Calculated properties

a bilayer of α-In2Se3 (fourfold side down) on α-In2Se3 (fourfold side up) in AcBbA AbBcA stacking (under a vertical pressure of 1 GPa, sites lettered from the bottom, anions in capitals) was studied in rev-vdW-DF2 (remark: not checked against measurements; a layer's own planes slip at some shifts, so it may keep its form only by symmetry; sensitive to the choice of valence shells), where its energy (enthalpy) relative to AcBbA BcCaB stacking equals 161.77 meV per unit cell and its vertical distance between the nearest atomic planes of adjacent layers equals 3.614 angstrom.